[r²SCAN] CuHf₃₅ (space group P6̄m2, no. 187), non-spin-polarized: energy of formation = 0.02 eV per atom
[r²SCAN] ThGeO₄ (space group I4₁/a, no. 88): energy of formation = -3.01 eV per atom
[r2SCAN+rVV10] BeY₄I₅ (space group C2/m, no. 12): energy of formation = -1.16 eV per atom
[r2SCAN+rVV10] Sb4Se3 (space group R-3m): energy of formation = -0.18 eV per atom
[r²SCAN] NdPtSn (space group Pnma): energy of formation = -1.14 eV per atom
[r²SCAN] Ba₃Pb₂B₃O₉Br (space group C222₁, no. 20): energy of formation = -2.57 eV per atom
[r²SCAN] Sn₂HfO₆ (space group Pnnm, no. 58): energy of formation = -2.50 eV per atom
[r²SCAN] Ni₃Ta₂ (space group P4/nmm, no. 129): energy of formation = -0.29 eV per atom
[r²SCAN] PrAgZnAs2 (space group P3m1): energy of formation = -0.76 eV per atom
[optB86b-vdW] PSe₂ (space group C2, no. 5): energy of formation = 0.00 eV per atom
[r²SCAN] SnCu₄Ge (space group P6̄m2, no. 187): energy of formation = 0.21 eV per atom
[HSE] Sc2Zr5O13 (space group R3): energy of formation = -3.59 eV per atom